Simulation summary

Compound  Symmetry  Case  Functional  Curie-Weiss temperature by linear response [K]  Magnon bandwidth by linear response [meV]  Magnon speed by linear response [km/s]
MnVTe<sub>2</sub>  R-3m, rhombohedral  transition: Néel  r2SCAN linear response  137  80  8.6